Computed values

formula  case  theory  remark  initial-state indium 1s core-electron binding energy minus its mean value in the film without defects [eV]  change in the atom's initial-state In 1s binding energy on introducing the defect [eV]
InGaZnO4 with an amorphous structure  In atom (with a share of the trapped electrons; neighbours O at 2.09, 2.13 and 2.17 Å; nearest metal Ga at 2.73 Å; 1.41 Å from the defect) at an O vacancy (charge 0; the missing O was bonded to 2 In and 1 Ga; nearest metals In at 1.4 Å, Ga at 1.7 Å, In at 2.2 Å, Ga at 3.7 Å and Ga at 3.7 Å)  DFT-r2SCAN  not checked against measurements; a learned potential made the glass; with the core hole its sign may differ  0.24  0.38